Calculated properties

NH2NH on Cp-precovered Mo(321) (2.4 Cp/nm²), surface cell area 1.67 nm²; rev-vdW-DF2 (remark: the layer has a lower arrangement that the search missed); net Bader charge on the adsorbate -0.47 e; work function change on adsorption -0.29 eV; highest harmonic wavenumber of the adsorbate 3387 cm-1
Ru(dmpd)2 adsorbed on Ru(10-15) precovered with 5.9 NH per nm², 1.69 nm² cell, dmpd: 2,4-dimethylpentadienyl; rev-vdW-DF2 (remark: the layer rearranges into a higher form than its reference, and a lower one may exist; the search may have missed a lower arrangement of the layer); net Bader charge on the adsorbate -0.81 e; work function change on adsorption -0.39 eV; highest harmonic wavenumber of the adsorbate 3091 cm-1
Al(CH3CH(CH2)CH3)2 adspecies on the (110) surface of Al/Ru-terminated RuAl; rev-vdW-DF2; net Bader charge on the adsorbate 0.65 e; work function change on adsorption (one adsorbate per 1.01 nm²) -0.70 eV; highest harmonic wavenumber of the adsorbate 3001 cm-1
OH on F/Rh(111) at an F precoverage of 11.9 atoms/nm², surface cell area 1.01 nm²; rev-vdW-DF2; net Bader charge on the adsorbate -0.22 e; work function change on adsorption -0.05 eV; highest harmonic wavenumber of the adsorbate 2733 cm-1